Calculations on the Mössbauer signal from 193Ir nuclei in IrIn4S (iridium indium sulfide) (space group Imma, No. 74) with r²SCAN yield an Ir quadrupole splitting of 2.35 mm/s, an Ir-site V_zz of 13.3 ×10²¹ V/m² and a η of the EFG at Ir of 0.98.

With r²SCAN, we obtain for the 197Au Mössbauer spectrum of AuIrS2 (space group R-3m) an Au quadrupole splitting of -5.23 mm/s, an Au-site V_zz of -49.3 ×10²¹ V/m² and a η of the EFG at Au of 0.00.

Calculations on HgPu2O2 (mercury plutonium oxide) (space group I4/mmm, No. 139) with r²SCAN yield a Hg-site V_zz of 40.4 ×10²¹ V/m², a η of the EFG at Hg of 0.07, an absolute value of eQV_zz/h at the mercury nucleus of 378 MHz, a max. NQR freq. (Hg) of 189 MHz and a η of the EFG at O of 0.15.

With r²SCAN, we obtain for the 193Ir Mössbauer spectrum of Ni14IrGa (space group Amm2) an Ir quadrupole splitting of 0.81 mm/s, an Ir-site V_zz of 5.19 ×10²¹ V/m² and a η of the EFG at Ir of 0.28.

With r2SCAN with spin–orbit coupling, we obtain for Ni12AlGe3 (nickel aluminum germanide) (space group P4/mmm, No. 123) an anisotropy constant K of 0.10 MJ/m³ and a magneto-crystalline anisotropy energy E_MCA of 0.023 meV per magnetic atom.

Calculations on interstitial B in calcite-type ScBO3 (space group R-3c) (in the growth that favours it most) with r2SCAN with HSE06 band edges yield a formation energy (charge +3, Fermi level at VBM) of -7.81 eV, a formation energy (charge +2, Fermi level at VBM) of -3.19 eV, a formation energy (charge +1, Fermi level at VBM) of -0.32 eV and a formation energy (charge -1, Fermi level at VBM) of 10.05 eV.

With r2SCAN+rVV10 with HSE06 band edges, we obtain for monolayer PbI2 on Cu3Au(111) (remark: this method failed a lab check: a barrier's change between two contacts, against spectra) an n-type barrier height of -0.139 eV.

With r2SCAN+rVV10 with HSE06 band edges, we obtain for V_{Al} in ordered Ga0.5Al0.5Sb (space group P-4m2, No. 115) (under the most favorable growth conditions for the defect) a midgap formation energy of 2.08 eV.

With r²SCAN, we obtain for the Mössbauer signal from 197Au nuclei in K3AuO3 (potassium gold oxide) (space group P2_1/c, No. 14) an Au quadrupole splitting of 2.39 mm/s, an Au-site V_zz of 22.1 ×10²¹ V/m² and a η of the EFG at Au of 0.36.

Calculations on Si (space group C2/m) with r²SCAN yield a polaron-renormalized electron effective mass of 0.29 m₀.

With r2SCAN+rVV10, we obtain for LaAuSb2 (space group I4/mmm) an absolute value of eQV_zz/h at the gold nucleus of 50.3 MHz and a max. NQR freq. (Au) of 25.1 MHz.

Calculations on P4/nmm CaHI(001) on I23 Bi12SiO20(110) with r2SCAN+rVV10 with HSE06 band edges (remark: this method missed its lab check) yield a CBM of CaHI relative to Bi12SiO20 of 0.31 eV.

With r²SCAN, we obtain for intermetallic PdPt2Al2 (space group P4/mbm, No. 127) a Pt-site V_zz of -9.82 ×10²¹ V/m² and a η of the EFG at Pt of 0.89.

With r2SCAN with spin–orbit coupling, we obtain for La2MnC4 (lanthanum manganese carbide) (space group Ibam, No. 72) a magneto-crystalline anisotropy energy E_MCA of 0.17 meV per magnetic atom.

With r²SCAN, we obtain for the 193Ir Mössbauer spectrum of Ca4Mg3Ir2 (space group C2/m) an Ir quadrupole splitting of -1.96 mm/s, an Ir-site V_zz of -11.1 ×10²¹ V/m² and a η of the EFG at Ir of 0.94.

With r²SCAN, we obtain for BiU2O2 (space group I4/mmm) a Fermi-level DOS projected onto Bi 6s orbitals (per eV per Bi atom) of 0.033, a Fermi-level DOS projected onto Bi 6p orbitals (per eV per Bi atom) of 0.28, a Fermi-level DOS projected onto U 6d orbitals (per eV per U atom) of 0.12, a Fermi-level DOS projected onto U 5f orbitals (per eV per U atom) of 1.33 and a Fermi-level DOS projected onto O 2p orbitals (per eV per O atom) of 0.067.